Computed values

| Crystal | Case | Functional | Remark | Decadic logarithm of the forward rate coefficient in s⁻¹ at 200 °C | Decadic logarithm of the forward rate coefficient in s⁻¹ at 300 °C | Decadic logarithm of the forward rate coefficient in s⁻¹ at 400 °C | Reactive sticking coefficient at 300 °C (log10) |
|---|---|---|---|---|---|---|---|
| the reaction Si2Cl6* → 2 SiCl3* on Si-terminated CoSi2(111) precovered with 16.1 Si per nm² | 1.12 nm² cell | harmonic transition-state theory on r²SCAN+rVV10//rev-vdW-DF2 | the same calculation in rev-vdW-DF2 missed its lab check on clean surfaces' barriers; a lower path, on which other bonds change too, may exist; only an estimate, as no saddle converged; may be too fast, as any rise to the separated fragments isn't counted | -3.5 | -0.6 | 1.4 | -13.8 |